colquiriite-type LiCaCoF6(10-11), no spin
functional: r2SCAN
remark: may be polar
surface energy: 0.8 J/m2

CuV2O6 [P-1], (10-1) surface
functional: r2SCAN
surface energy: 0.4 J/m2